DFT results

GaLaOSe₂ [#29], temp. 600 K
functional: DFT-r2SCAN
wavenumber below which vibrational modes carry 50% of the heat current: 48 cm⁻¹
wavenumber below which vibrational modes carry 90% of the heat current: 214 cm⁻¹

PdBa₄P₂ [#122], temp. 300 K
functional: r2SCAN+rVV10
wavenumber below which vibrational modes carry 50% of the heat current: 30 cm⁻¹
wavenumber below which vibrational modes carry 90% of the heat current: 79 cm⁻¹

TiYO₃F [#12], temp. 300 K
functional: DFT-r2SCAN
wavenumber below which vibrational modes carry 50% of the heat current: 61 cm⁻¹
wavenumber below which vibrational modes carry 90% of the heat current: 319 cm⁻¹

GaInZnSe₂S₂ [#5], temp. 300 K
functional: DFT-r2SCAN
wavenumber below which vibrational modes carry 50% of the heat current: 38 cm⁻¹
wavenumber below which vibrational modes carry 90% of the heat current: 67 cm⁻¹

CoVO4 [Cmcm], at 600 K
functional: r2SCAN+U
wavenumber below which vibrational modes carry 50% of the heat current: 103 cm⁻¹
wavenumber below which vibrational modes carry 90% of the heat current: 283 cm⁻¹

Y4C7 [P21/c], at 600 K
functional: DFT-r2SCAN
wavenumber below which vibrational modes carry 50% of the heat current: 65 cm⁻¹
wavenumber below which vibrational modes carry 90% of the heat current: 155 cm⁻¹

BaMgS₂O₈ [#148], temp. 300 K
functional: DFT-r2SCAN
wavenumber below which vibrational modes carry 50% of the heat current: 57 cm⁻¹
wavenumber below which vibrational modes carry 90% of the heat current: 179 cm⁻¹

Ca₃B₂N₄ [#58], temp. 300 K
functional: DFT-r2SCAN
wavenumber below which vibrational modes carry 50% of the heat current: 64 cm⁻¹
wavenumber below which vibrational modes carry 90% of the heat current: 291 cm⁻¹

ordered Cd₀.₅Zn₀.₅Te [#8], temp. 300 K
functional: r2SCAN+rVV10
wavenumber below which vibrational modes carry 50% of the heat current: 28 cm⁻¹
wavenumber below which vibrational modes carry 90% of the heat current: 73 cm⁻¹

La₂OSe₂ [#14], temp. 300 K
functional: DFT-r2SCAN
wavenumber below which vibrational modes carry 50% of the heat current: 39 cm⁻¹
wavenumber below which vibrational modes carry 90% of the heat current: 111 cm⁻¹

Ni₂VO₇P [#8], temp. 300 K
functional: r2SCAN+U
wavenumber below which vibrational modes carry 50% of the heat current: 74 cm⁻¹
wavenumber below which vibrational modes carry 90% of the heat current: 185 cm⁻¹

C49 ZrSi₂, temp. 600 K
functional: DFT-r2SCAN
wavenumber below which vibrational modes carry 50% of the heat current: 125 cm⁻¹
wavenumber below which vibrational modes carry 90% of the heat current: 240 cm⁻¹